## TaMn3 in No. 156
DFT-r2SCAN results
magnetovolume expansion: 13.71 %
degree of lattice deformation between the magnetic and nonmagnetic structures: 2.78 %